At the DFT (LDA) level, a germanium atom occupying a carbon lattice site (site 7 of 7) in rhombohedral C7Si6Ta (R3m, rhombohedral) (doped with 14.3% germanium) shows a density of states within about 0.4 eV of the Fermi level of 0.224 states/eV per atom.
At the DFT-PBEsol level, a neutral Zn-on-Ir antisite (next to 12 Ir) in Ir7Zn (Fm-3m) (32-atom cell, Ir-rich) (remark: doubtful) shows a formation energy of 0.70 eV.
At the OFR2 level, orthorhombic B4CdMg (Pmmm, orthorhombic) shows a density of states within about 0.4 eV of the Fermi level of 0.208 states/eV per atom and an energy of mixing from MgB2 and CdB2 in the P6/mmm structure of 16.42 meV/atom.
At the PET-OMat-S (machine-learned potential) level, monoclinic As3Co4PS4 (Cm, monoclinic) shows a transverse speed of sound in a polycrystal of 3.889 km/s and an elastic Debye temperature of 524.4 K.
At the DFT-PBEsol level, monoclinic Ga8GeO4Si3 (C2, monoclinic) shows a density of states within about 0.4 eV of the Fermi level of 0.111 states/eV per atom and an energy of mixing from Ga2SiO and Ga2GeO in the I-42d structure of 0.293 meV/atom.
According to DFT (r2SCAN), a neutral missing antimony atom (site 1 of 4) in monoclinic GaIn4PSb4 (Cm, monoclinic) (30-atom simulation cell, with respect to the elemental phases) has a formation energy of 2.59 eV.
At the hybrid DFT (HSE06) level, neutral selenium on the ruthenium site in cubic RuSeTe (P213, cubic) (24 atoms/cell) shows a calculated widest gap near the Fermi level of 0.345 eV and a calculated gap between filled and empty levels of 0.000 eV.
At the DFT-PBEsol level, In3BiTe (P21/m) shows a formation energy of -0.05 eV per atom.